Simulation summary

Calculations on the 24 In atoms in InGaZnO4 (amorphous, low density, 4.75 g/cm³) (defect-free, quenched sample 5) with r²SCAN (remark: not checked against measurements; a learned potential made the glass) yield an average initial-state chemical shift in In 1s binding energy for the 21 sites that are 5-fold coordinated by oxygen, referenced to the mean over all indium sites of 0.02 eV and an average initial-state chemical shift in In 1s binding energy for the 3 sites that are 6-fold coordinated by oxygen, referenced to the mean over all indium sites of -0.14 eV.